According to DFT (r2SCAN), In3GaO6 (space group Ia-3) has a magnetic moment per atom of 0.0 μB per atom. According to DFT (r2SCAN), rhombohedral Fe₃GaC (space group R3̄m, no. 166) has a magnetic moment per atom of 0.0 μB per atom. At the DFT (r2SCAN) level, orthorhombic Ti₂GeO₂ (space group Pnma, no. 62) shows a magnetic moment per atom of 0.0 μB per atom. According to r2SCAN+rVV10, monoclinic Ga₂WN₄ (space group P2₁, no. 4) has a magnetic moment per atom of 0.0 μB per atom. At the DFT (r2SCAN) level, tetragonal SrCuSF (space group P4/nmm, no. 129) shows a magnetic moment per atom of 0.0 μB per atom. According to DFT (r2SCAN), tetragonal YAlB₄ (space group P4/mmm, no. 123) has a magnetic moment per atom of 0.0 μB per atom. According to hybrid DFT (HSE06), rhombohedral Sr₄PbO₆ (space group R3̄c, no. 167) has a magnetic moment per atom of 0.0 μB per atom. According to DFT (r2SCAN), SrSc2O2 (space group C2/m) has a magnetic moment per atom of 0.0 μB per atom.